Calculated properties

* cubic LiAg2Cd in No. 225, neutral antisite silver on the cadmium sublattice, periodic cell with 32 atoms: DFT-PBE mean outward shift of the defect site's first shell of neighbours -0.032 Å, largest shift of a host atom 0.032 Å